{"compound": "Hf2MgC", "space_group": "Cmcm", "method": "DFT-r2SCAN", "atomic volume [Å3/atom]": 17.5}
{"compound": "CsLiHgF6", "space_group": "P312", "method": "DFT-PBEsol", "atomic volume [Å3/atom]": 18.5}
{"compound": "Bi2Cu3KRb2", "space_group": "R-3m, #166", "method": "vdW-DF3-opt2", "atomic volume [Å3/atom]": 30.3}
{"compound": "Zn5Hg3S7Se", "space_group": "P3m1, #156", "method": "DFT-HSE06", "atomic volume [Å3/atom]": 22.5}